Calculated properties

Calculations on TiMnCo2 [P4/mmm] with LDA (VWN) (remark: doubtful: it includes the strain energy of another functional's geometry) yield a mixing energy relative to TiCo and MnCo in the Pm-3m structure of -56.81 meV atom⁻¹.